With AM05, we obtain for cubic Co3Si (Pm-3m) a net magnetic moment of 0.26 μB per atom.
With r2SCAN+rVV10, we obtain for VCr3Se3S3 (P1) (remark: not the ground state) a net magnetic moment of 1.10 μB per atom.
With LDA, we obtain for tetragonal CoPt4Ni (P4/mmm) (uniaxially strained by +0.75% along [100]) a net magnetic moment of 0.61 μB per atom.
With r2SCAN+D3(BJ)-ATM, we obtain for orthorhombic Sc3VO4Br4 (Fmm2) (P = 3 GPa) a net magnetic moment of 0.17 μB per atom.
Calculations on monoclinic CoB2O4 (C2/c) with HISS (remark: not the ground state) yield a net magnetic moment of 0.43 μB per atom.
With rVV10, we obtain for orthorhombic MnGa4 (Pnnm) (remark: not the ground state) a net magnetic moment of 0.60 μB per atom.
With HSE, we obtain for tetragonal NbVF6 (I4/mmm) (uniaxially strained by +1% along [110]) a net magnetic moment of 0.00 μB per atom.
With v2-sregTM, we obtain for tetragonal Sc2CoIn (P4/mmm) (-0.5% equibiaxial strain in (100)) a net magnetic moment of 0.22 μB per atom.
With PBEsol+SOC, we obtain for Fe2Mn2Al (R-3m) a net magnetic moment of 2.03 μB per atom.
Calculations on cubic Mg2NiAu (Fm-3m) (fixed Mg2NiCu cell) with LDA yield a net magnetic moment of 0.00 μB per atom.
Calculations on Co7Al (Fm-3m) with OFR2 yield a net magnetic moment of 1.31 μB per atom.
With GGA-PBEsol, we obtain for orthorhombic GdPd2In (Immm) a net magnetic moment of 1.80 μB per atom.
Calculations on tetragonal Ti3Mn2Fe (P4/mmm) with GGA-PBEsol yield a net magnetic moment of 0.17 μB per atom.
With HSE, we obtain for rhombohedral CrWF6 (R-3) a net magnetic moment of 0.00 μB per atom.
With GGA-PBEsol, we obtain for tetragonal Cs2FeGeTe4 (I-42m) a net magnetic moment of 0.50 μB per atom.
With HSE, we obtain for trigonal Ba3CaFe2O9 (P-3m1) a net magnetic moment of 0.00 μB per atom.